Calculated properties

Within r2SCAN, the potassium sodium tantalum oxide KNaTa2O6 (space group R3, no. 146) is found to have a magnetic moment per atom of 0.00 μ_B/atom.

Within r²SCAN+rVV10, gold (Au) (space group P-3, no. 147) is found to have a magnetic moment per atom of 0.00 μ_B/atom.